DFT results

## anatase-type TiO2 doped with 1 Ti-site Sc and 1 O-site F per 16 formula units, energetically preferred among the configurations studied, mechanically free, space group No. 25 (Pmm2)
r²SCAN+rVV10 results
remark: not checked against measurements
oxygen character of the valence-band-edge states: 0.96
relative contribution of Ti orbitals to the CB edge: 0.97

## Sc-substituted wurtzite GaN (33.3% cation-site substitution), biaxially strained (-2%) (0001) film, single Ga32Sc16N48 SQS, coherent polarization reversal through the layered hexagonal phase
r²SCAN+rVV10 results
remark: not checked against measurements
polarization switching barrier: 447.8 meV per formula unit
energy of the switched state relative to the initial state, with the dopant sites unchanged: 0.7 meV per formula unit

## cyclo[C(CHCH)CCCHCHCH]* → cyclo[C(CHC)CCCHCHCH]* + H* on Mo(321)
rev-vdW-DF2 results
remark: not checked against measurements
reaction energy with each species adsorbed separately: -0.50 eV

## zinc blende indium phosphide, In interstitial (In_i), charge +3, atom: In with 4 P at 2.58 Å and 6 In at 3.17 Å, part of the defect
HSE06 ΔSCF on r²SCAN geometries results
remark: such values missed their lab check, which had only other elements; one k-point can split like atoms by about 0.3 eV
In 3d core-electron binding energy shift (ΔCEBE) relative to the pristine lattice: 1.62 eV

## the aqueous cleavage of the Ge-Si bond of GeF3-SiH3 (a cluster model of SiGe) by HF2⁻, 3 further explicit waters, etchant at 1 mol/L, associative path
B3LYP-D4/C-PCM results
remark: this method missed its lab check; ωB97M-V's barriers for Ge and SiGe are far above those from measured etch rates
G(top) − G(bottom) at 25 °C for the two points that set the ωB97M-V barrier: 161.4 kJ/mol

## F on O's site in amorphous In-Ga-Zn oxide (In:Ga:Zn = 1:3:2), at an O site originally bonded to Ga at 1.84 Å, Zn at 1.98 Å, Ga at 2.01 Å, Zn at 2.16 Å, Fermi level at the conduction band minimum, against ½F2 and ½O2
HISS results
remark: a learned potential made the glass; not checked against measurements; one site in one model
energy required to form the defect in charge state +1: 0.20 eV
energy required to form the defect in charge state -1: 0.74 eV

## diamond cubic silicon [Fd-3m], Be on a lattice site (Be_Si), charge -1, C3v but nearly Td symmetry, local vibrational mode: the 2nd highest of 2, degenerate
r²SCAN results
remark: a nearby empty level may soften the modes too much; less sure, as it changed much in a smaller cell
wave number within the harmonic approximation: 535 cm^-1

## polar o-phase (Pca21) Hf0.5Zr0.5O2 (001) film with 6 layers of metal ions and vacuum on both sides, slab with 2 O replaced per side in a 26 Å² cell (2 F per replaced atom), c as the polar axis, Hf planes alternating with Zr planes, positive/negative faces defined as cut
r²SCAN on r²SCAN+rVV10 geometries results
remark: not checked against measurements
E_rel of the parent crystal (reference: bulk monoclinic P21/c): 55.3 meV per cation

## monoclinic hafnium oxide [P21/c], Cu interstitial defect (Cu_i), q = 0, S = 1/2, approximately C1 symmetry
HSE06 results
remark: this charge is never the stable one
net unpaired spin on all copper atoms combined: 0.26 electrons
net unpaired spin on all hafnium atoms combined: 0.38 electrons
net unpaired spin on all oxygen atoms combined: 0.35 electrons

## CNH adsorbed on Ti5Si3(0001) exposing both Si and Ti atoms
rev-vdW-DF2 results
remark: this method missed its lab check; the program warned about an electronic state
formation energy referenced to gas-phase CH4, NH3 and H2: 0.12 eV

## elementary step cyclo[C(C(C)(CH3))CHCHC(CO)CHCH]* + O* -> cyclo[C(C(C)(CH2))CHCHC(CO)CHCH]* + OH* on the Ru(10-11) surface
harmonic transition-state theory on r²SCAN+rVV10//rev-vdW-DF2 results
remark: the same calculation in rev-vdW-DF2 missed its lab check on barriers
log10 of the forward rate coefficient in s⁻¹ per surface site at 200 °C, for unit coverages of the reactants: 0.6
log10 of the forward rate coefficient in s⁻¹ per surface site at 300 °C, for unit coverages of the reactants: 2.8
log10 of the forward rate coefficient in s⁻¹ per surface site at 400 °C, for unit coverages of the reactants: 4.3
log10 of the backward rate constant in site⁻¹ s⁻¹ at 300 °C and unit coverages: 3.7

## adlayer of RhCp on Rh(211), 1.78 nm² surface supercell
rev-vdW-DF2 results
work function at an adsorbate density of 2.2 nm⁻²: 3.92 eV
average QTAIM (Bader) charge per adsorbate at 2.2 nm⁻²: -0.07 e
work function at an adsorbate density of 2.8 nm⁻²: 3.86 eV
average QTAIM (Bader) charge per adsorbate at 2.8 nm⁻²: -0.02 e
work function at an adsorbate density of 3.4 nm⁻²: 3.78 eV
average QTAIM (Bader) charge per adsorbate at 3.4 nm⁻²: -0.02 e

## β-silicon nitride, Zr substitutional on Si (Zr_Si), most stable configuration of each charge state
DD-r²SCAN results
remark: not checked against measurements
minimum principal component of the elastic dipole tensor for q = 0 (positive = expansive): 15.0 eV
intermediate eigenvalue of the elastic dipole tensor in charge state 0 (positive for lattice expansion): 22.7 eV
elastic dipole tensor, max. principal value (q = 0, > 0 for expansion): 26.3 eV

## 4H-SiC:P (P63mc, 0.781% of Si sites, [P] = 3.8×10²⁰ cm⁻³), neutral dopants periodically arranged on quasi-cubic sites (4 C neighbors, symmetry 3m), undoped lattice constants from r2SCAN, SOC omitted
r²SCAN results
remark: not checked against measurements; another form is close in energy, and other methods may prefer it
scattering potential of the dopant for conduction electrons (product of cell volume and r.m.s. matrix element, wave vector change 1.18 Å⁻¹, 0.00 eV from the band edge): 19 eV Å³

## CuCl surface with (110) orientation, reaction Cu* + Cl* → Cu vacancy + CuCl(g) at a top Cu atom (originally bonded to 3 Cl), surface unit cell of 1.60 nm²
HSE06-D3(BJ)//r²SCAN+rVV10 results
remark: not checked against measurements; the whole slab distorted, so it may not be the real surface
energy required for desorption of the etch product: 3.31 eV

## the gas-phase reaction [CdI2]2 → 2 CdI2
a collision-limit estimate on ωB97M-V//PBE0-D3(BJ) results
remark: not checked against measurements
log10 k_∞ (s⁻¹), upper bound, 200 °C: 7.4
log10 k_∞ (s⁻¹), upper bound, 300 °C: 9.0
log10 k_∞ (s⁻¹), upper bound, 400 °C: 10.2

## dissociative electron attachment to gas-phase SbHF2 yielding SbF2⁻ + H
ωB97M-V//ωB97X-D3(BJ) results
remark: not checked against measurements
thermochemical onset at 0 K: 1.26 eV

## gaseous Nb(NtBu)Br, name: bromo(tert-butylimido)niobium
r²SCAN-D4//ωB97X-D3(BJ) results
remark: not checked against measurements
ionization energy without geometry relaxation: 6.89 eV
adiabatic ionization energy: 6.73 eV
vertical EA: 1.08 eV
EA_adiab: 1.49 eV
anion vertical detachment energy: 1.81 eV

## Cl solute atom in the Σ7 (321)/[-111] symmetric tilt GB in face-centred cubic Ir, area per solute atom of 0.83 nm²
PBEsol results
remark: the same calculation in r2SCAN missed its lab check
E_seg,min (from a bulk Ir substitutional site, negative if bound): -2.19 eV

## aqueous oxidation of the Si-Si bond of Si(SiH3)(NH2)(OH)-SiH3 (a cluster model of silicon with nitrogen) by H2O2, 3 additional explicit water molecules, 1 M etchant, stepwise oxidation
ωB97M-V/SMD//B3LYP-D4 results
remark: this method missed its lab check
in vacuo electronic energy contribution to the free energy of activation at 25 °C: -24.6 kJ/mol
continuum solvation contribution to the Gibbs energy of activation at 25 °C: 34.8 kJ/mol
ZPE correction to the activation free energy at 25 °C: -0.9 kJ/mol
thermal enthalpy component of the free energy barrier at 25 °C: -7.3 kJ/mol
ΔG‡ − ΔH‡ at 25 °C (entropic term, −TΔS‡): 67.0 kJ/mol

## dissociative electron attachment to gas-phase WF5Cl yielding WF5⁻ + Cl
r²SCAN-D4//ωB97X-D3(BJ) results
remark: not checked against measurements
thermochemical onset at 0 K: 1.54 eV

## clean (111) surface of copper, reaction Ru(tmm)(CO)3 → Ru(tmm)(CO)2* + CO* (Ru(tmm)(CO)3 = tricarbonyl(trimethylenemethane)ruthenium) at a full inhibitor layer of ethanethiol (bound by EtSH → C2H5S* + ½ H2; 6.1 per nm²), less one molecule per cell,, 1.48 nm² supercell, gas pressure 10 Pa
transition-state theory on r²SCAN+rVV10 results
remark: not checked against measurements; a surface atom is drawn up, over an unknown barrier; from a constrained structure, not a true saddle; the product can fall back, so it assumes a further step that takes 1 s; with estimated vibrations
log10 of the site-normalised net rate (s⁻¹) at 150 °C, parallel reactions not considered: -24.5
log10 of the site-normalised net rate (s⁻¹) at 250 °C, parallel reactions not considered: -22.3
log10 of the site-normalised net rate (s⁻¹) at 350 °C, parallel reactions not considered: -20.8

## gaseous HfCl3(OSiMe3)⁻, doublet, anion of: trichloro(trimethylsiloxo)hafnium
ωB97X-D3(BJ) results
Hirshfeld spin population on the trimethylsiloxo ligand: 0.04

## amorphous InGaZnO4, Zn atom (bonded to 4 O; 3.28 Å from the defect) at interstitial H (charge +1; as a hydroxyl; nearest metals Ga at 2.5 Å, In at 2.6 Å, In at 2.7 Å, In at 2.9 Å and Ga at 2.9 Å)
LAK on r²SCAN geometries results
remark: such values missed their lab check; a learned potential made the glass; includes a lasting rearrangement of the glass
C_Q(⁶⁷Zn): -29.3 MHz